First-principles data

[GGA-PBEsol] Al4NSb3 in I-42m, +1.5% uniaxial strain along [110]: lowest optical phonon frequency at Γ (imaginary shown as negative) = 75.85 cm⁻¹
[HSE] CaInLaZn in F-43m, #216: electronic DOS in a window of about ±0.2 eV centered on the Fermi energy = 0.363 states/eV per atom, average Fermi velocity = 5.965 10⁵ m/s
[GGA-PBEsol] KCO3 in R-3c (remark: without LO-TO splitting): maximum zone-center phonon frequency (no LO-TO splitting) = 1437 cm⁻¹
[r²SCAN] Al4AsSb3 in P-4m2, #115: cell length a = 4.287 Å, lattice parameter c = 12.10 Å, ρ = 4.096 g cm⁻³, mean nearest-neighbour (NN) spacing = 2.608 Å, shortest bond length from Sb to its first coordination sphere = 2.655 Å, distance from Sb to its farthest first-shell neighbor = 2.659 Å